{"formula": "CaCu2SiS4", "sg": "I-42m", "case": "+1.6% uniaxial strain along [100]", "xc": "SevenNet-l3i5 (machine-learned potential)", "remark": "without LO-TO splitting", "highest Γ-point phonon frequency [cm^-1]": 485}
{"formula": "In4NAs2P", "sg": "R3m", "xc": "DFT-PBEsol", "remark": "without LO-TO splitting", "highest Γ-point phonon frequency [cm^-1]": 484}
{"formula": "LiSO3F", "sg": "C2/m", "case": "+0.75% biaxial strain in the (001) plane", "xc": "r²SCAN+D3(BJ)", "remark": "without LO-TO splitting", "highest Γ-point phonon frequency [cm^-1]": 1341}
{"formula": "W3Zn2CdIn6", "sg": "Fmmm", "case": "on the lattice of W3Zn2CdAl6", "xc": "DFT-PBEsol", "remark": "without LO-TO splitting", "highest Γ-point phonon frequency [cm^-1]": 282}
{"formula": "ZnCdGeSe4", "sg": "I-4", "xc": "DFT-r2SCAN", "remark": "without LO-TO splitting", "highest Γ-point phonon frequency [cm^-1]": 279}
{"formula": "BaWF6", "sg": "P312", "xc": "PET-MAD-S 1.6 (machine-learned potential)", "remark": "without LO-TO splitting", "highest Γ-point phonon frequency [cm^-1]": 638}
{"formula": "Fr5CuO2Te", "sg": "P4/mmm", "xc": "DFT-r2SCAN", "remark": "without LO-TO splitting", "highest Γ-point phonon frequency [cm^-1]": 604}
{"formula": "HfGeO4", "sg": "Cmmm", "case": "+2% biaxial strain in the (001) plane", "xc": "DFT-PBEsol", "remark": "without LO-TO splitting", "highest Γ-point phonon frequency [cm^-1]": 760}
{"formula": "Ga2Al2As3P", "sg": "Cmm2", "xc": "PET-OMAD-S (machine-learned potential)", "remark": "without LO-TO splitting", "highest Γ-point phonon frequency [cm^-1]": 396}
{"formula": "BaSiN2", "sg": "I-42d", "case": "+2.4% biaxial strain in the (110) plane", "xc": "SOGGA11", "remark": "without LO-TO splitting", "highest Γ-point phonon frequency [cm^-1]": 991}
{"formula": "ClF", "sg": "P21/c", "case": "at 4.5 GPa", "xc": "HSE06+D3", "remark": "without LO-TO splitting", "highest Γ-point phonon frequency [cm^-1]": 775}
{"formula": "TiNi2", "sg": "Fd-3m", "case": "-1.6% uniaxial strain along [001]", "xc": "PET-OMAD-S (machine-learned potential)", "remark": "without LO-TO splitting", "highest Γ-point phonon frequency [cm^-1]": 421}
{"formula": "TiTa2C2", "sg": "Immm", "xc": "DFT-PBEsol", "remark": "without LO-TO splitting", "highest Γ-point phonon frequency [cm^-1]": 672}
{"formula": "V5Pt", "sg": "Cmmm", "xc": "DFT-HSE06", "remark": "without LO-TO splitting", "highest Γ-point phonon frequency [cm^-1]": 313}
{"formula": "BeHgCd2S4", "sg": "R3m", "xc": "DFT-PBEsol", "remark": "without LO-TO splitting", "highest Γ-point phonon frequency [cm^-1]": 599}
{"formula": "TiW2O8", "sg": "P-3m1", "case": "on the lattice of HfW2O8", "xc": "r²SCAN+D3(BJ)", "remark": "without LO-TO splitting", "highest Γ-point phonon frequency [cm^-1]": 1014}